- amorphous SiO2 of low density, one HCl molecule, at one cell's bottleneck, in a ring of 9 Si and 9 O atoms, centred 2.72 Å from the nearest atom of the undisturbed glass, closest contact H to O 2.71 Å: r2SCAN+rVV10 (remark: not checked against measurements; the glass is a bond-switching model; the top is approximate, as no saddle converged) bottleneck energy of the easiest permeation path through the glass, relative to the permeant in vacuum -0.13 eV, migration barrier from the lowest-energy site to the highest saddle point on the most favorable path through the glass 0.27 eV, permeation-barrier zero-point correction ΔE_ZPE 0.04 eV
- organosilicate glass (SiCOH) in porous form (methyl:Si = 2:3, cell formula Si27C18O45H54), one Cl2 molecule, single-cell bottleneck, center-to-nearest-atom distance 2.77 Å in the pristine glass, closest approach 2.62 Å between Cl and H: PBE0-D3(BJ) on r2SCAN+rVV10 geometries (remark: not checked against measurements; the glass is a bond-switching model; for the intact gas, which may also react with the glass; a lower path may be missing; the top is approximate, as no saddle converged) bottleneck energy of the easiest permeation path through the glass, relative to the permeant in vacuum -0.25 eV, migration barrier from the lowest-energy site to the highest saddle point on the most favorable path through the glass 0.17 eV